Simulation summary

DFT (LDA) run on rhombohedral Ti3GaC in #166, substitutional Al impurity at the Ga site (Al_Ga), 1 out of 7 finished: density of states within about 0.4 eV of the Fermi level = 0.691 states/eV per atom